DFT results

When neutral V_Ta (11-fold site) in Ta5Ge3 (space group No. 69) (periodic cell with 32 atoms) is calculated with WC (remark: doubtful: the average over energy may be far from the value at the Fermi level itself, and can even change the other way), the density of states within about 0.4 eV of the Fermi level is 0.373 states/eV per atom.
When the (001) surface of cubic NiP2 (space group Pa-3) (13.5 Å film) is calculated with DFT (PBEsol), the mean distance to the nearest neighbour is 2.180 Å, the distance between the film's outermost nuclei is 11.45 Å and the shortest distance between two atoms is 2.127 Å.
When HfSn2Se6 (space group C2/m) is calculated with PBE+D3(BJ), the formation energy is -0.65 eV/atom.
We ran PBE+D3(BJ) on neutral Cu_i in SnGeS3Se (space group No. 12) (periodic cell with 24 atoms) and found that its computed gap between filled and empty levels is 0.000 eV.
We ran DFT (PBEsol) on the (100) surface of TiGeSi (space group C2/c) (6.4 Å film) and found that its work function is 4.32 eV.
When a neutral N vacancy (next to 6 Zr) in Hf2Zr2CN3 (space group R-3m) (32-atom cell, from the pure elements) is calculated with DFT (r2SCAN) (remark: doubtful), the formation energy is 3.70 eV.
We ran DFT (r2SCAN) on SiGeN2O (space group No. 9) and found that its volume is 12.8 Å³/atom.
When a two-dimensional structure of 1T-HfS2 (space group No. 164) (2 layers thick) is calculated with HSE06@PBE, the computed smallest direct gap is 3.058 eV.